Simulation summary

At the HSE06 (partly with r2SCAN force constants) + T-matrix and Boltzmann transport level, substitutional lanthanum on the aluminum site in B3 aluminium phosphide (BTE-RTA at 300 K, neutral defect density of 1e20 cm^-3) (remark: the same calculation in r2SCAN missed its lab check; from a small supercell, whose images affect the defect strongly) shows a phonon frequency (below which 50% of the heat is carried) of 4.2 THz and a phonon mean free path (below which 50% of the heat is carried) of 69 nm.
At the RPBE on r2SCAN geometries level, Re on Ti's site in TiB2 [P6/mmm] (rich limits set by the pure elements or spontaneous vacancies, ignoring other compounds) (remark: not checked against measurements; may not be converged with the cell's size) shows a solution energy (Ti-rich, Re from bulk Re) of 3.04 eV and a solution energy (B-rich, Re from bulk Re) of -0.07 eV.
At the G0W0@ωB97X-D3(BJ)//ωB97X-D3(BJ) level, gaseous ZnI2 (name: zinc diiodide) (remark: not checked against measurements) shows a binding energy of occupied level 2 (counted from the highest, with levels of like energy grouped) of 10.4 eV, a binding energy of occupied level 3 (counted from the highest, with levels of like energy grouped) of 11.1 eV, a binding energy of occupied level 4 (counted from the highest, with levels of like energy grouped) of 12.6 eV, a binding energy of occupied level 5 (counted from the highest, with levels of like energy grouped) of 18.4 eV, a binding energy of occupied level 6 (counted from the highest, with levels of like energy grouped) of 18.5 eV and a binding energy of occupied level 7 (counted from the highest, with levels of like energy grouped) of 21.0 eV.
At the rev-vdW-DF2 level, the reaction Rh(cod)(Cp)* → Rh(cyclo[CCH2CH2CHCHCH2CH2CH])(Cp)* + H* on Rh(211) precovered with 1.1 (Cp) per nm² (1.78 nm² cell, cod: 1,5-cyclooctadiene) (remark: this method missed its lab check on clean surfaces' barriers; an adsorbate's ring lies on the surface, and has nearly left its metal) shows an activation barrier from the adsorbed reactant of 0.75 eV.
At the DD-PBE0 on HSE06 geometries level, a complex of substitutional iron on the gallium site and substitutional silicon on the gallium site in beta-gallia [C2/m, No. 12] (charge +1, spin 5/2, on the Ga site with 4 O at a mean 1.84 Å and the Ga site with 6 O at a mean 2.00 Å, about Cs symmetry, nucleus: Ga with 4 O at 1.83 to 1.87 Å, 3.34 Å from the atom with the most spin, mean of 2 alike) shows a quadrupole coupling eQVzz/h of ⁶⁹Ga of 15.1 MHz and a net spin on the atom (in its Voronoi cell) of 0.005 electrons.
At the DFT-r2SCAN level, interstitial O in amorphous InGaZnO4 of low density (5.53 g/cm³) (at a site where it rests at charge 0 as a peroxide ion, with O bonded to Ga at 1.94 Å, In at 2.19 Å, and O bonded to Ga at 2.02 Å, In at 2.14 Å) (remark: a learned potential made the glass; not checked against measurements, and a related check on crystals missed; the RPA puts such levels lower in energy; one site in one model) shows a transition level below conduction band (0/-2) of 0.96 eV.
According to DFT-r2SCAN, aluminium arsenide (AlAs) [F-43m, No. 216] ([111] tensile test at a constant confining pressure of 8 GPa, other stresses relaxed, stress and strain measured from the hydrostatically compressed state) has a stiffness of the softest long-wavelength acoustic wave (at 20% tensile strain) of 12.7 GPa.
At the DFT-PBEsol level, BN [P63mc] (wurtzite structure, in tension along [2-1-10], other stresses relaxed) shows a true tensile stress (at 1% tensile strain) of 8.96 GPa, a true tensile stress (at 2.5% tensile strain) of 21.4 GPa, a true tensile stress (at 5% tensile strain) of 39.6 GPa, a true tensile stress (at 7.5% tensile strain) of 54.9 GPa, a true tensile stress (at 10% tensile strain) of 67.3 GPa and a true tensile stress (at 12.5% tensile strain) of 77.4 GPa.